DFT results

[optB88-vdW] Mg2RhAu [P4/mmm]: density of states N(E) averaged over approximately E_F ± 0.4 eV = 0.289 states/eV per atom
[HSE06] HfO8Sn3 [#8], neutral vacancy on the oxygen sublattice (V_O) (site 8 of 8), 36-atom cell, from the pure elements: defect formation enthalpy ΔH_f = 5.0 eV